{"formula": "W(C2H4)/W(110)", "xc": "rev-vdW-DF2", "shortest W_ads–W_surf distance [Å]": 2.46, "minimum adsorbate–surface C–W distance [Å]": 2.25, "minimum adsorbate–surface H–W distance [Å]": 2.10, "longest C-H bond length in the adsorbate [Å]": 1.15, "intra-adsorbate W–C bond length [Å]": 2.35, "C–C bond length in the adsorbate [Å]": 1.51}
{"formula": "gaseous AlFI2", "case": "name: fluorodiiodoaluminium", "xc": "binary-encounter-Bethe (BEB) theory on Hartree-Fock orbitals with an ωB97M-V threshold", "remark": "not checked against measurements", "electron collisional ionisation rate coefficient in a Maxwellian plasma with kT_e = 2 eV [m³/s]": 4.9e-16, "electron collisional ionisation rate coefficient in a Maxwellian plasma with kT_e = 3 eV [m³/s]": 3.9e-15, "electron collisional ionisation rate coefficient in a Maxwellian plasma with kT_e = 5 eV [m³/s]": 2.4e-14, "electron collisional ionisation rate coefficient in a Maxwellian plasma with kT_e = 10 eV [m³/s]": 1.1e-13}
{"formula": "an isolated pair of neutral Mg and Cd atoms", "case": "lowest electronic state found, spin-unrestricted", "xc": "scalar-relativistic r2SCAN", "expectation value of the total spin-squared operator S² at r = 0.5 Å": 0.00, "expectation value of the total spin-squared operator S² at r = 0.6 Å": 0.00, "expectation value of the total spin-squared operator S² at r = 0.7 Å": 0.00, "expectation value of the total spin-squared operator S² at r = 0.8 Å": 2.01, "expectation value of the total spin-squared operator S² at r = 0.9 Å": 6.00, "expectation value of the total spin-squared operator S² at r = 1 Å": 2.31}
{"formula": "SI → S + I (gas phase)", "xc": "PBE0-D3(BJ)//ωB97X-D3(BJ)", "remark": "not checked against measurements", "0 K bond dissociation energy [eV]": 2.34}
{"formula": "polar o-phase (Pca21) ZrO2 (110) film with 8 layers of metal ions and vacuum on both sides", "case": "c-axis polarization, substitution of 2 F for one O on both sides of the slab (1 per side, cell area 37 Å²)", "xc": "r2SCAN+rVV10", "remark": "not checked against measurements", "bulk-normalized polar displacement at the slab center (component along the bulk polarization) [%]": 88, "abs. IP polar displacement, cations vs. anions, film center [Å]": 0.254, "magnitude of the out-of-plane cation–anion polar displacement at the film center [Å]": 0.000}
{"formula": "Si-I", "case": "germanium-vacancy complex, lowest-energy structure taken separately for each charge", "xc": "r2SCAN meta-GGA", "relaxation volume in charge state +1 with the Fermi level at the valence band maximum [Å3]": -6.6, "charge-state +1 relaxation volume, Fermi level pinned to the conduction band edge [Å3]": -9.5, "min. slope of formation energy vs. (001) biaxial tensile strain across orientational variants of the defect, q = +1, EF = VBM [meV/%]": 25, "(dE_f/dε_∥)_max over orientations, (001) biaxial strain, tension positive, q = +1, EF = E_VBM [meV/%]": 64, "strain derivative of the defect formation energy for uniaxial stress along [110] (tensile strain positive), charge state +1, EF at the VBM, minimum over defect orientations [meV/%]": -21, "max ∂E_form/∂ε for [110] uniaxial stress, tension positive, maximum taken over orientations, charge state q = +1, εF = VBM [meV/%]": 62}
{"formula": "HfF4 bulk phase", "sg": "C2/c", "case": "etch reaction HfF4(s) + 2 CH4(g) → HfF2(CH3)2(g) + 2 HF(g)", "xc": "HSE06-D3(BJ)//r2SCAN+rVV10", "remark": "only r2SCAN+rVV10 has a lab check's verdict", "overall reaction energy per removed atom [eV]": 6.83}
{"formula": "gaseous Hf(NH2)(NMe2)2", "case": "name: amidobis(dimethylamido)hafnium", "xc": "ωB97M-V//ωB97X-D3(BJ)", "Hf 5d character of the vertically ionized orbital [%]": 59, "Hf 6s character of the vertically ionized orbital [%]": 35, "root-mean-square radius of the orbital emptied on vertical ionisation [Å]": 1.8}
{"formula": "fluorine-terminated rutile SnO2(110) at 9.3 F nm⁻²", "case": "reaction SnH* + F* + SiH4(g) → SnH2* + SiH3F(g) at a top Sn atom (originally bonded to 5 O and 1 F), simulation cell with a 1.29 nm² cross-section parallel to the surface", "xc": "RPBE//r2SCAN+rVV10", "remark": "not checked against measurements; a state may be metastable; sensitive to the slab's thickness", "energy of reaction for ligand uptake [eV]": 0.97}
{"formula": "α-quartz SiO2", "sg": "P3221", "case": "Sn on Si's site next to interstitial O, charge +2, spin 1, about C1 symmetry, nucleus: O with 1 Si at 1.62 Å and 1 Sn at 1.94 Å, 2.61 Å from the atom with the most spin", "xc": "r2SCAN on HSE06 geometries", "¹⁷O nuclear quadrupole coupling e²Qq/h [MHz]": -5.52, "spin density integrated over the atom's Voronoi cell [electrons]": 0.035}
{"formula": "aqueous cleavage of the Si-As bond of Si(OH)3-AsH2 (a cluster model of arsenic-doped silicon) by HF", "case": "explicit solvation by 3 further H2O, 1 mol dm⁻³ etchant, by an associative mechanism", "xc": "ωB97M-V/C-PCM//B3LYP-D4", "remark": "this method missed its lab check; the change with temperature is unreliable", "lg(k/s⁻¹) per bond from Eyring theory at 80 °C and c(etchant) = 1 mol/L": 1.8}
{"formula": "polar orthorhombic (Pca21) Hf0.5Zr0.5O2 with Sr on 6.25% of the cation sites and compensating vacancies on 3.12% of the O sites", "case": "coherently strained (001) film, -2% biaxial, disorder represented by one Hf15Zr15Sr2O62 quasirandom cell, single ferroelectric domain, 1-axis long, 3-axis parallel to the fluorite-referenced polarization", "xc": "r2SCAN+rVV10", "remark": "not checked against measurements", "e31 [C m⁻²]": -0.65, "e32 [C m⁻²]": -2.04, "e15 [C m⁻²]": -0.04, "e24 [C m⁻²]": 0.61}
{"formula": "Si0.5Ge0.5(100)-(2×1) with the dangling bond of every dimer atom saturated by one H", "case": "surface Si atom (bonded to H, Si and Ge, and to Si of the adsorbate; 0.1 Å above the adsorbate-free surface's top heavy atom) beside reacted SiF2 (inserted into a surface Ge-Si bond), at a coverage of 0.82/nm²", "xc": "HSE06 ΔSCF on r2SCAN+rVV10 geometries", "remark": "its lab check passed, but had no case like this; one random arrangement of the alloy; other products may be lower", "Si 2p3/2 binding energy (referenced to the vacuum level of the adsorbate-free surface, calibrated to one measured line) [eV]": 104.17, "EB(Si 2p3/2) − EB(substrate Si 2p3/2) [eV]": 0.17}
{"formula": "formation of [Ag(CH2N5)(H2O)] and 4 H2O from [Ag(H2O)5]⁺ and CH2N5⁻ in aqueous solution", "case": "ligand, in any protonation state: 5-aminotetrazolate", "xc": "PBE0-D3(BJ)/SMD//B3LYP-D4 with no outer waters", "remark": "the same calculation in ωB97M-V/SMD missed its lab check; the method's mean absolute error on like measurements is 8.8 log units; a structure keeps a stray imaginary mode", "log10 of the complex formation constant at 25 °C": 10.9}
{"formula": "amorphous In-Zn oxide (In:Zn = 1:5)", "case": "O atom (bonded to 4 Zn; to 5 Zn without the defect; 2.54 Å from the defect) at an O vacancy holding one H (charge +1; as H on metal; the missing O was bonded to 4 Zn; nearest metals Zn at 2.0 Å, Zn at 2.1 Å, Zn at 2.2 Å, Zn at 2.6 Å and Zn at 3.6 Å)", "xc": "LAK on r2SCAN geometries", "remark": "such values missed their lab check; a learned potential made the glass; includes a lasting rearrangement of the glass", "¹⁷O C_Q [MHz]": 5.57}
{"formula": "orthorhombic Pca2_1 HfO2:Ce with Ce on 12.5% of cation sites and the dopants put into adjacent cation planes in turn, the planes normal to the polar phase's c axis", "case": "zero stress, Hf28Ce4O64 supercell, homogeneous switching with the polar and spacer layers exchanging roles", "xc": "DFT-LDA", "remark": "not checked against measurements", "E_reversed − E_initial (dopants fixed in place) [meV per formula unit]": 0.0, "switched charge density along c divided by two (Ps) [μC/cm²]": 50.5}